First-principles data

Mo2LaSi2C in P4/mmm was studied in WC, where its N(E) within ~0.4 eV of E_F equals 0.534 states/eV per atom.

Within HSE06, Ge substituting for Si in Rh4NiSi2 in R-3m (1 in 8) is found to have a N(E) within ~0.4 eV of E_F of 0.510 states/eV per atom.

Within r2SCAN, Ge incorporated on the Si sublattice in Au4Si in C222_1 (1 of 6 replaced) is found to have a N(E) within ~0.4 eV of E_F of 0.142 states/eV per atom.

D022 Al3V was studied in LDA, where its N(E) within ~0.4 eV of E_F equals 0.279 states/eV per atom.

Sn4NiSb5 in Fmmm was studied in HSE03, where its N(E) within ~0.4 eV of E_F equals 0.476 states/eV per atom.

Zn incorporated on the Nb sublattice (12-fold site) in Nb3B2 in P4/mbm (1 of 18 replaced) was studied in r2SCAN, where its N(E) within ~0.4 eV of E_F equals 0.315 states/eV per atom.

Within PBEsol, VTa8N9 in Cc (intermediate pair configuration) is found to have a N(E) within ~0.4 eV of E_F of 0.085 states/eV per atom.

Within r²SCAN-L, In incorporated on the Mg sublattice (site 2 of 3) in Ag2Mg6Ba in P4/mmm (8.33% In doping) is found to have a N(E) within ~0.4 eV of E_F of 0.487 states/eV per atom.

Within HSE06, Cr2B in I4/mcm is found to have a N(E) within ~0.4 eV of E_F of 0.436 states/eV per atom.

Mg5Pt3 in P-1 was studied in WC, where its N(E) within ~0.4 eV of E_F equals 0.345 states/eV per atom.

Au incorporated on the Ni sublattice (site 5 of 5) in Ni5Pd7Co2 in P3m1 (20% Au doping) was studied in mBEEF, where its N(E) within ~0.4 eV of E_F equals 0.902 states/eV per atom, its near-E_F spin polarization equals -55.22 %, its M_tot per cell equals 9.607 μ_B and its maximum atom-resolved spin moment equals 2.107 μ_B.

Within OFR2, Ti2N in P-3m1 is found to have a N(E) within ~0.4 eV of E_F of 0.788 states/eV per atom.